Computed values

According to r²SCAN, orthorhombic Sr2SnSe4 (#40) has a compression modulus of 30 GPa.

At the r2SCAN+rVV10 level, MgHg2CdTe4 (I-42m) shows a compression modulus of 42 GPa.

According to GGA-PBEsol, monoclinic Zr5TiN6 (#12) has a compression modulus of 269 GPa.

At the r²SCAN level, Fe7Ni3 (C2/m) shows a compression modulus of 186 GPa.

At the r²SCAN level, monoclinic WCo23Rh24As24 (#6) shows a compression modulus of 198 GPa.

According to r²SCAN, orthorhombic TaGa2 (#63) has a compression modulus of 152 GPa.

At the r²SCAN level, monoclinic CrPt11Ge24 (#10) shows a compression modulus of 125 GPa.

At the r²SCAN level, monoclinic Lu2WO6 (#13) shows a compression modulus of 180 GPa.

At the r2SCAN+rVV10 level, cubic PdSnS (#198) shows a compression modulus of 109 GPa.

At the r2SCAN+rVV10 level, cubic Y3InO (#221) shows a compression modulus of 90 GPa.

At the r²SCAN level, CaMg4Zn (P63/mmc) shows a compression modulus of 38 GPa.

According to r²SCAN, tetragonal indium monoxide (#139) has a compression modulus of 96 GPa.